First-principles data

Carbon-site phosphorus (PC) in 4H-SiC (4H polytype, charge +1, C3v symmetry, atom: the defect's P, with 4 Si as neighbours) was studied in RPBE at r²SCAN's lattice, where its ω_E (stiffest axis, all other atoms clamped) equals 477 cm-1.